Simulation summary

1. Mo(110) with half a monolayer of O adsorbed at three-fold hollows in a (2×1) pattern, S atom (in F3S; bonded to 3 F, and to O of the surface) of reacted SF6 (split into F3S (on O) and 3 × F (on Mo)), 0.89 nm⁻² coverage: r2SCAN ΔSCF on r2SCAN+rVV10 geometries (remark: not checked against measurements; other products may be lower) ΔBE(S 2p3/2) vs. S bonded to 6 F in gas-phase SF6, after adding the work function Φ of the adsorbate-free surface -6.78 eV, S 2p3/2 binding-energy shift excluding final-state relaxation, with the pre-adsorption surface work function added (reference: S bonded to 6 F in gas-phase SF6) -2.60 eV, core-hole screening part of ΔE_B(S 2p3/2) relative to S coordinated by 6 F in SF6(g), with the adsorbate-free work function Φ added -4.18 eV
2. (Mg, Si)-codoped AlN in the rocksalt structure (8.33% and 8.33% of cation sites, respectively), fully relaxed Al40Mg4Si4N48 supercell, one special quasi-random structure: HSE06 on r2SCAN+rVV10 geometries (remark: not checked against measurements) highest occupied level relative to that of the wurtzite phase, aligned at the anions 0.50 eV, CBM offset from the wurtzite phase with alignment at the anions 0.73 eV